Computed values

Q: What does r²SCAN give for Si replacing Al near the interface of an amorphous Al$_2$O$_3$ layer on amorphous InGa$_3$Zn$_2$O$_8$ (site in the amorphous InGa$_3$Zn$_2$O$_8$ film, 0.3 Å off interface 1, CN = 5 (O)) (remark: one site in one model; shallow levels aren't counted)?
A: The charge state stable throughout the band gap of amorphous InGa$_3$Zn$_2$O$_8$ is 1 e.